Simulation summary

| Crystal | Case | Functional | Remark | Result |
|---|---|---|---|---|
| a-SiO₂ surface at a coverage of 4.1 OH/nm² | those unreacted O-H bonds that were held in place (1 per cell) around the step O-H* + O-Hf(OH)3* → (O)2Hf(OH)2* + H2O (earlier: HfCl4 binds at O-H and loses Cl as HCl, then H2O replaces the grafted group's Cl with OH, releasing HCl (three times)), computational cell 1.5 nm² in area | finite-field PBEsol | not checked against measurements; one small patch, and a learned potential made the glass; each bond is taken as a local mode | summed infrared intensity of their stretches (before the step, field normal to the surface) 2 km/mol |
| a-InGaZnO₄ surface at a coverage of 6.9 OH/nm² | those unreacted O-H bonds that were held in place (3 per cell) around the step O-H* + O-WF5* → (O)2WF4* + HF (earlier: WF6 binds at O-H and loses F as HF), computational cell 1.2 nm² in area | finite-field PBEsol | not checked against measurements; one small patch, and a learned potential made the glass; the product may have lower forms; each bond is taken as a local mode | summed infrared intensity of their stretches (after the step, field normal to the surface) 57 km/mol |
| HfO₂(1̄11) (monoclinic, hydroxylated, terminal OH 2.3/nm², bridging OH 2.3/nm²) | those unreacted O-H bonds that were held in place (3 per cell) around the step O-H* + Si2Cl6 → O-Si(SiCl3)Cl2* + HCl (SiCl3 = trichlorosilyl), computational cell 1.3 nm² in area | finite-field PBEsol | not checked against measurements; each bond is taken as a local mode | summed infrared intensity of their stretches (before the step, field normal to the surface) 62 km/mol |